Simulation summary

W (110), bare, reaction AlMe2(OiPr) → AlC4H10O* + CH3* (AlMe2(OiPr) = isopropoxodimethylaluminium) at a full inhibitor layer of (dimethylamino)trimethylsilane (bound by SiMe3(NMe2) → SiC5H14N* + ½ H2; 2.0 per nm²), 1.48 nm² supercell, gas pressure 10 Pa by transition-state theory on rev-vdW-DF2//r2SCAN+rVV10 (remark: not checked against measurements; from a constrained structure, not a true saddle; the top may be a constrained point on the way into the layer; with estimated vibrations) -> log10 of the rate constant of the reaction from the adsorbed state in s⁻¹ (250 °C) 1.5
a-In–Ga–Zn–O with cation ratio In:Ga:Zn = 2:1:3, Zn atom (neighbours O at 1.89, 1.89 and 1.94 Å; nearest metal Zn at 2.94 Å; 2.18 Å from the defect) at an O vacancy (charge +1; the missing O was bonded to 1 In, 1 Ga and 1 Zn; nearest metals Ga at 2.0 Å, Zn at 2.2 Å, In at 2.3 Å, In at 2.9 Å and Zn at 3.2 Å) by HSE06 on r2SCAN geometries (remark: a learned potential made the glass; this form is never the stable one in HSE06) -> net s spin on the atom (in its PAW sphere) 0.004 electrons, net p spin on the atom (in its PAW sphere) 0.011 electrons, net d spin on the atom (in its PAW sphere) 0.008 electrons
O-vacancy defect in a-In-Ga-Zn-O of metal composition In:Ga:Zn = 1:3:2 (atomic), mean for 3 oxygen sites, each surrounded by 2 In, 1 Ga and 1 Zn by HSE06 (remark: a learned potential made the glass; not checked against measurements; the RPA puts such levels lower in energy) -> transition level below conduction band (+2/0) 0.52 eV, transition level below conduction band (+2/0, after any downhill hop at each charge) 0.46 eV, transition level below conduction band (+2/0, with both charges kept at one site) 0.52 eV
amorphous SiO2 with 4.1 OH per nm², reaction O-H* + Ru(chd)(CO)3 → O-Ru(CO)3(chd·H)* (Ru(chd)(CO)3 = tricarbonyl(1,3-cyclohexadiene)ruthenium) at a full inhibitor layer of butylphosphonic acid (bound by BuPO3H2 + OH* → PC4H10O3* + H2O; 3.4 per nm²), 1.45 nm² cell by r2SCAN+rVV10 (remark: not checked against measurements; from a constrained structure, not a true saddle; one patch of a glass that a learned potential made; the slab has a lower form) -> transition-state energy (relative to the separated reactants) 4.55 eV, activation barrier (from the adsorbed state) 5.32 eV, shift of the transition-state energy by the inhibitor (inhibited less uninhibited surface, each at its best site) 4.64 eV
Ru (ruthenium metal) (space group P6₃/mmc), step along [-12-10] on the (10-10) surface, vicinal surface: (30-31), unreconstructed, step height: one layer, terrace width: 12.7 Å, terrace termination: short d12, edge termination: 2nd lowest PBEsol energy, min. CN: 6 (Ru), reported site: Ru with CN 11, r_cut = 3.15 Å by PBEsol -> outward displacement from the bulk site (normal to the vicinal surface) 0.00 Å, mean change in its bond lengths from the bulk -1.3 %, centre of its occupied d states (relative to the Fermi level) -3.38 eV
polar orthorhombic (Pca21) ZrO2 with Sr on 3.12% of the cation sites and compensating vacancies on 1.56% of the O sites, (001) film at -3% biaxial strain, one quasi-random Zr31SrO63 cell by r2SCAN+rVV10 -> volume per cation site 32.81 Å³, mean polar displacement of the anions from their fluorite sites 0.310 Å, mean in-plane stress (positive if tensile) -14.2 GPa
low-density a-InGaZnO₄ model with ρ = 5.24 g·cm⁻³, In atom (bonded to 5 O; to 6 O without the defect; 2.87 Å from the defect) at an O vacancy holding one H (charge -1; as H on metal; the missing O was bonded to 2 In and 1 Ga; nearest metals In at 1.6 Å, In at 2.0 Å, In at 2.9 Å, In at 3.5 Å and Ga at 3.5 Å) by HSE06 on r2SCAN geometries (remark: such values missed their lab check, which had only other elements; a learned potential made the glass; metals trap two of the electrons, and in HSE06 such forms are almost never as stable as charge +1) -> quadrupole coupling C_Q of ¹¹⁵In 428 MHz
NH2 adsorbed on amorphous Si3N4 with 4.3 NH2 and 4.3 NH per nm², associative (non-dissociative) adsorption at 0.86 nm⁻² by HSE06-D3//r2SCAN+rVV10 (remark: not checked against measurements; one small patch, and a learned potential made the glass; the surface is metastable, as it has a lower form; a bond of the surface opens) -> adsorption energy (negative if bound) -1.55 eV
Si–O bond breaking in Si(OH)₃-OHf(OH)₃ (a cluster representing hafnium silicate) via H₃O⁺-assisted hydrolysis in water, 3 added explicit waters, c(etchant) = 1 mol/L, along the associative path by ωB97M-V/SMD//B3LYP-D4 (remark: this method missed its lab check; the metal has fewer neighbors than in many solids, so may react far more easily than its film; the metal may hold too few waters; forms with a further bridge, which can be much lower, were left out) -> gas-phase electronic part of the Gibbs energy barrier at 25 °C 70.9 kJ/mol, continuum solvation part of the Gibbs energy barrier at 25 °C 2.2 kJ/mol, zero-point part of the Gibbs energy barrier at 25 °C -1.7 kJ/mol, thermal enthalpy part of the Gibbs energy barrier at 25 °C -3.3 kJ/mol, entropic (-TΔS) part of the Gibbs energy barrier at 25 °C 6.9 kJ/mol
SiO₂ on pseudomorphic Si₀.₇₅Ge₀.₂₅(110) with the in-plane lattice constant of Si, Si dangling bond (backed by three Si, a centre of the Pb family) near the interface, 0.7 Å into the Si0.75Ge0.25 from interface 2, total charge 0, reaction: Si-H → bare Si + H in a nearby bond by r2SCAN + transition-state theory with a kT/h prefactor (remark: one path at one site in one model; the same calculation in HSE06 missed its lab check) -> log10 of the zero-point-corrected forward rate per second (at 125 °C) -19.6, log10 of the zero-point-corrected forward rate per second (at 400 °C) -6.1, log10 of the zero-point-corrected reverse rate per second (at 125 °C) 5.1, log10 of the zero-point-corrected reverse rate per second (at 400 °C) 8.5
W2N (space group I41/amd), Ta migration by the vacancy mechanism, on W's site, paired with a vacancy of W by r2SCAN (remark: not checked against measurements; may be off by 1 eV or more, as the host rearranges round the W vacancy; the host's order may not be its lowest; the ideal crystal is unstable in this method; a lower path may be missing; activation energies built on it missed their lab check) -> migration barrier (along [100]) 5.45 eV, upper bound on the migration barrier (in all three dimensions) 6.02 eV, top of the highest hop in which the guest moves (above the lowest guest-vacancy pair) 4.96 eV
the reaction SiH3SiH* → SiH3* + SiH* on Si-terminated PtSi(011) (axes b < a < c) by RPBE//rev-vdW-DF2 (remark: not checked against measurements) -> reaction energy (each species adsorbed separately) -0.52 eV
TiN (space group Fm-3m), under a constant hydrostatic pressure of 8 GPa, in tension along [111], other stresses relaxed, stress and strain counted from the hydrostatic state by PBEsol (remark: past the first instability in r2SCAN) -> true tensile stress (at 35% tensile strain) 114.2 GPa, true tensile stress (at 37.5% tensile strain) 117.2 GPa, true tensile stress (at 40% tensile strain) 119.0 GPa, true tensile stress (at 42.5% tensile strain) 119.3 GPa, true tensile stress (at 45% tensile strain) 118.0 GPa, true tensile stress (at 47.5% tensile strain) 115.1 GPa
an O vacancy with added S near the interface of amorphous Al2O3 on bixbyite In2O3(001), 0.1 Å into the amorphous Al2O3 from interface 1 by HSE06 (remark: one site in one model) -> net spin moment (charge state +2) 0.00 μB, length of the S atom's shortest bond, to O (charge state +2) 1.655 Å, intrinsic atomic orbital (IAO) charge of the S atom (charge state +2) 0.28 e
the reaction SiCl2F* → SiClF* + Cl* on Si-terminated tetragonal WSi2(112) by rev-vdW-DF2 (remark: the saddle has no imaginary mode on a rigid slab; the surface itself rearranges) -> Si-Cl distance in the transition state (breaking bond) 2.59 Å, net Bader charge on the adsorbate in the transition state -0.67 e, zero-point correction to the forward barrier -0.02 eV
rutile TiO2 with 6 Zr for Ti in 8 formula units, one quasi-random cell, stress-free, space group Cm by PBEsol (remark: not checked against measurements) -> calculated band gap 2.74 eV